r²SCAN molecular dynamics predicts that a recoiling N atom in BN (hexagonal BN structure, bonded to 3 B, 192-atom cell at 0 K, at r2SCAN+rVV10's lattice, kicked about 3° off [-1010], 3° from pointing at a bonded neighbour, on a line that passes 0.1 Å from the B atom 1.4 Å ahead) has a farthest excursion of the struck atom (after a recoil of 42.8 eV) of 1.03 Å, a farthest excursion of the struck atom (after a recoil of 51.4 eV) of 1.30 Å, a farthest excursion of the struck atom (after a recoil of 61.6 eV) of 1.39 Å, a farthest excursion of the struck atom (after a recoil of 74 eV) of 1.45 Å, a farthest excursion of the struck atom (after a recoil of 81 eV) of 1.53 Å and a farthest excursion of the struck atom (after a recoil of 88.7 eV) of 1.60 Å.
r²SCAN molecular dynamics predicts that the F knock-on in AlF3 (α-AlF3, 2 Al neighbours, 176-atom supercell at 0 K, PKA ≈3° off a bond axis pointing away from that neighbour, 29° from the closest bond direction, 57° from c, impact parameter 0.8 Å with the F atom 5.0 Å ahead) has a farthest excursion of the struck atom (after a recoil of 11.9 eV) of 1.38 Å, a farthest excursion of the struck atom (after a recoil of 14.3 eV) of 1.58 Å, a farthest excursion of the struck atom (after a recoil of 17.2 eV) of 1.77 Å, a farthest excursion of the struck atom (after a recoil of 20.6 eV) of 1.91 Å, a farthest excursion of the struck atom (after a recoil of 24.8 eV) of 2.03 Å and a farthest excursion of the struck atom (after a recoil of 29.7 eV) of 2.20 Å.